First-principles data

crystal	symmetry	theory	formation energy per atom [eV/atom]
orthorhombic CsNiAlF6	Imma, no. 74	PBE+U	-3.26